{"compound": "amorphous phase of In-Ga-Zn-O with 1:1:4 cation stoichiometry", "system": "O atom (neighbours Ga at 1.86 Å (which has 3 O), Zn at 1.94 Å (4 O), In at 2.05 Å (6 O); 3.19 Å from the defect) at an O vacancy holding one H (charge -1; as H on metal; the missing O was bonded to 1 Ga and 2 Zn; nearest metals Zn at 1.4 Å, Ga at 1.8 Å, Zn at 2.0 Å, Zn at 3.4 Å and In at 3.6 Å)", "method": "HSE06 ΔSCF on r2SCAN geometries", "remark": "not checked against measurements; a learned potential made the glass; it may ionize in a larger cell; metals trap two of the electrons, and in HSE06 such forms are almost never as stable as charge +1; without the cell's charged background, about 0.2 eV higher per unit of positive charge", "O 1s core-level binding energy shift relative to the O average in the defect-free film [eV]": -0.87}
{"compound": "single Ag atom adsorbed at an A-type, square-microfaceted step of Ru(0001)", "method": "PBEsol", "energy change on moving from the terrace to the foot of the step [eV]": -0.700}
{"compound": "reaction Sc(Me-amd)Cp2* → Sc(CH3NC(CH3)NCH2)Cp2* + H* on Al/Sc-terminated Al3Sc(111) precovered with 15.3 Al per nm²", "system": "2.03 nm² cell, Me-amd: N,N'-dimethylacetamidinate", "method": "harmonic transition-state theory on RPBE//rev-vdW-DF2", "remark": "the surface itself rearranges; the layer rearranges into a higher form than its reference, and a lower one may exist; only an estimate, as no saddle converged; may be too fast, as any rise to the separated fragments isn't counted", "log₁₀ of the surface reaction probability per collision from the gas phase at 300 °C": -21.3}
{"compound": "GaN(0001) with θ(OH) = 0.75 and θ(H2O) = 0.25 per top-layer Ga atom", "system": "reaction O-H* + AlMe3 → O-AlMe2* + CH4 (first ligand exchange), 1.05 nm² slab cell", "method": "rev-vdW-DF2//r2SCAN+rVV10", "remark": "r2SCAN+rVV10 missed its lab check on barriers; other bonds change too; the polar slab has an unscreened field", "barrier height referenced to the adsorbed state [eV]": 0.35}
{"compound": "reaction Rh(EtCp)(chd)* → Rh(EtCp)* + chd* on Rh(111) precovered with 7.6 O per nm²", "system": "1.57 nm² cell, chd: 1,3-cyclohexadiene", "method": "optB88-vdW//rev-vdW-DF2", "remark": "the same calculation in rev-vdW-DF2 missed its lab check on clean surfaces' barriers; the layer rearranges into a lower form than its reference; includes a transfer of charge that depends on the cell, and is probably overstated; the layer has a lower arrangement that the search missed; counts from the reactant's rearranged layer; the top may be too high, as its layer is in a higher form than the reactant's; the search may have missed a lower arrangement of the layer; DFT didn't follow the whole path", "reaction barrier measured from the adsorbed reactant [eV]": 0.74}
{"compound": "amorphous phase of In-Ga-Zn-O with 10:1:1 cation stoichiometry", "system": "O atom (bonded to 2 In and 1 Zn; 3.71 Å from the defect) at an O vacancy (charge +2; the missing O was bonded to 4 In; nearest metals In at 2.0 Å, In at 2.2 Å, In at 2.3 Å, In at 2.3 Å and Ga at 3.4 Å)", "method": "LAK on r2SCAN geometries", "remark": "such values missed their lab check; a learned potential made the glass", "C_Q(¹⁷O) [MHz]": 5.67}
{"compound": "α-cristobalite SiO2(101) with 4.9 OCH3 per nm²", "system": "recoil ejection of O from the surface, kick along the outward normal to the O atom, which has 2 O-Si bonds to the surface and lies 3.31 Å below the highest atom, 1.63 nm² cell at 0 K", "method": "r2SCAN+rVV10 on r2SCAN geometries", "remark": "not checked against measurements", "neutral O removal energy at frozen geometry [eV]": 9.58}
{"compound": "the reaction N2H4* → 2 NH2* on Ir(211) precovered with 1.6 (MeCp) per nm²", "system": "1.82 nm² cell", "method": "rev-vdW-DF2", "remark": "this method missed its lab check on clean surfaces' barriers", "reaction barrier measured from the adsorbed reactant [eV]": 0.20, "E_TS − E(separately adsorbed products) [eV]": 2.68}